Simulation summary

Germanium on the antimony site (site 4 of 4) in In5GaAs2Sb4 (Pm) (1/8 substitution) was studied in PBEsol, where its N(E) within ~0.4 eV of E_F equals 0.460 states/eV per atom.
Within r2SCAN+rVV10, the (001) surface of Mg2YNi (Cmcm) (d_slab = 12.3 Å) is found to have a N(E) within ~0.2 eV of E_F of 0.522 states/eV per atom.
Within HSE06+D3(BJ), neutral hydrogen in an interstitial position in Y2GeCl2 (R-3m) (35-atom host supercell) is found to have a calculated maximum gap around the Fermi energy of 0.348 eV and a calculated energy gap between occupied and unoccupied states of 0.000 eV.
The (001) surface of CaTiF6 (Fm-3m) (d_slab = 12.3 Å) was studied in PET-MAD-S 1.6 (machine-learned potential), where its surface energy equals 0.4 J m-2.